First-principles data

A (110) slab of AlCuPt (thickness t ≈ 8 Å) was studied in HISS, where its average DOS within approximately ±0.2 eV of the Fermi level equals 0.256 states/eV per atom.

Within optB88-vdW, a (001) film of ScZnIn2 (about 7 Å thick ({0001} on the underlying hexagonal axes), with Ga for the outermost In) is found to have an average DOS within approximately ±0.2 eV of the Fermi level of 0.625 states/eV per atom.

A (10-11)-oriented surface of Ca4S3 (#166) (3.4 Å thin film) was studied in N12, where its average DOS within approximately ±0.2 eV of the Fermi level equals 0.478 states/eV per atom.

A (10-10)-oriented surface of CuAu2Sr (#166) (5.1 Å thin film) was studied in GGA-PBEsol (remark: doubtful), where its average DOS within approximately ±0.2 eV of the Fermi level equals 0.399 states/eV per atom.